Computed values

| Formula | Functional | Remark | Result |
|---|---|---|---|
| AlN/GaN gated with NbC (strain = +0%, barrier thickness = 11 ML, In in channel layer no. 2) | PBE | planes in order from the GaN | two-dimensional carrier density n_2D 18.1 10¹²/cm²; ⟨Φ_B⟩ 1.99 eV; smallest buckling of any nitride plane 0.58 angstrom; 2DEG depth z_2DEG 3.85 angstrom; subband spacing 0.814 eV |
| AlN/GaN heterojunction at +0% strain with TiN as the gate, a 7 ML barrier and In in atomic plane 3 of the channel | LDA | planes in order from the GaN | two-dimensional carrier density n_2D 8.88 10¹²/cm²; ⟨Φ_B⟩ 2.05 eV; smallest buckling of any nitride plane 0.55 angstrom; 2DEG depth z_2DEG 5.56 angstrom |